Compound & Symmetry & Case & Method & Remark & Result \\
\hline
Cu2GaAlO4 & P-3m1, #164 & - & GGA-PBEsol & - & effective mass of electrons 0.52 m0 \\
PbCd4Se5 & C2/m & - & r²SCAN & - & effective mass of electrons 0.25 m0 \\
GaBAsSb & P3m1, #156 & - & GGA-PBE & - & lowest optical phonon frequency at Γ (imaginary shown as negative) 34.00 cm⁻¹ \\
In2SeS & - & 2D form & SCAN & doubtful & CBM depth below vacuum 4.48 eV \\